Computed values

When the (1 0 0) Sr$_{3}$Ga$_{2}$P$_{4}$ surface [C2/c, #15] is calculated with DFT-r2SCAN, the γ$_{surf}$ is 0.66 J/m2. We ran r2SCAN+rVV10 on HoAu$_{3}$Ga$_{7}$ [R$\bar{3}$c, #167] and found that its cell volume per atom is 17.8 Å³/atom.